First-principles data

r²SCAN predicts that monoclinic InIrNi (space group C2/m) has a calculated bandgap energy of 0.00 eV.

r2SCAN+rVV10 predicts that monoclinic V3Nb5S20 (space group Cm) has a V/N of 19.2 Å3/atom.

r²SCAN gives triclinic OsAl6Lu17O36(001) (space group P1) an E_surf of 1.45 J/m2.

the study of a defect in HSE06 (with r2SCAN+rVV10's lattice and size correction) predicts that chromium on the germanium site in orthorhombic GeS (space group Pnma) has a HSE06 donor charge transition level below the conduction band minimum of 1.58 eV, a HSE06 acceptor ionisation energy of the defect, measured from the top of the valence band of 1.51 eV and a deepest defect level from the nearest band edge (HSE06) of 0.18 eV.

HSE06 gives cubic Sc2Pt2O7 (space group Fd-3m) a calculated bandgap energy of 3.56 eV.

r²SCAN gives SrNi3Sb2 (space group C2/m) a mean E_vac for a set of vacancies of 0.92 eV.

r2SCAN+rVV10 predicts that monoclinic Sb3TeSe6(001) (space group P21/m) (remark: perhaps lowered by a distortion) has an E_surf of 0.20 J/m2.

r²SCAN gives rhombohedral Al2CoFe4 (space group R3m) a largest local moment of 2.82 μB, a saturation magnetization of 1.51 T, a spin polarization ratio at the Fermi energy (absolute value) of 49 % and an energy gain of the FM state over the most stable alternative spin configuration of 8 meV per magnetic atom.

r²SCAN gives cubic InNi4Gd(311) (space group F-43m) an E_surf of 1.65 J/m2.

evGW0 gives monoclinic MgBiS2Br (space group C2/m) a calculated bandgap energy of 3.62 eV.

r2SCAN+rVV10 gives Rb2Cu2ZrS4 (space group P42/mcm) an enthalpy of formation of -1.24 eV/atom.

r²SCAN predicts that tetragonal Sn2Rh2Ca (space group P4/nmm) has a V/N of 21.3 Å3/atom.

r²SCAN gives monoclinic Nb32BeMg15O96 (space group C2) a density ρ of 4.97 g cm⁻³, a decomposition energy (negative if stable) of 9 meV atom⁻¹ and a cohesive energy Ec of 6.51 eV/atom.

RPBE gives monoclinic AlZn11Sc (space group C2/m) (remark: relaxed again to a volume 8% larger than its try's) an Ead of Cl using RPBE of -1.51 eV.

r²SCAN gives hawleyite (CdS) a magnetic moment of 0.00 μB per atom.

r²SCAN predicts that orthorhombic AuCdRbS2 (space group Pcca) has a shear modulus G of 9 GPa and a Young's modulus (Y) of 23 GPa.